| Compound | Space group | Case | Method | Remark | Result |
|---|---|---|---|---|---|
| Pb2SnTeO4Br2 | Amm2 | (100) biaxial strain, ε = +1.2% | r2SCAN+SOC | - | calculated smallest direct gap 1.845 eV |
| α-nickel molybdate | - | (001) biaxial strain, ε = +2.4% | HSE06 | - | net moment 0.33 μB per atom |
| CoWSb2 | P63/mmc | - | HSE06 | doubtful | density of states within about 0.2 eV of the Fermi level 0.353 states/eV per atom |
| C8H6N2O2Se4 | P-1 | - | rVV10 | - | calculated smallest direct gap 0.575 eV |
| C4Br6 | R-3m | at 4.5 GPa | rVV10 | - | mean electron mass 0.81 electron masses |
| ordered Zn0.5Cd0.5Te | P-4m2 | - | MACE-MPA-0 (machine-learned potential) | - | volume 33.1 Å³ per atom |
| La-Cd-Sn compound La5Cd2Sn | I4/mcm | - | PET-OMat-S (machine-learned potential) | - | bulk modulus 38 GPa |
| 1T-titanium ditelluride | P-3m1 | uniaxially strained by -1% along [11-20] | PBEsol+DMFT | - | largest lasting moment of a d shell in the paramagnet 0.111 μB; largest instantaneous moment of a d shell 1.548 μB; mass enhancement of the quasiparticles 1.150 |